formula & symmetry & theory & remark & formation energy [eV atom⁻¹] \\
\hline
trigonal Fr2CaZnI6 & P-3m1 & r2SCAN+SOC & - & -1.58 \\
LaInGaAl2 & Cmcm & HSE & - & -0.43 \\
Cs2KAg3C6 & C2/m & GGA-PBEsol & doubtful: it relaxed to a cell whose proportions differ from the given one's by over 8% & 0.43 \\
tetragonal SrNiSn2Ge & I4mm & MACE-MPA-0 (machine-learned potential) & - & -0.44 \\